Computed values

crystal; space group; method; remark; result
orthorhombic NaTaO3; Pnma; r²SCAN; doubtful: it includes the strain energy of another functional's geometry; E − E(Fd-3m) -110.2 meV per atom
CuIn2AlO5; P3m1; rev-vdW-DF2; -; formation energy per atom -1.6 eV/atom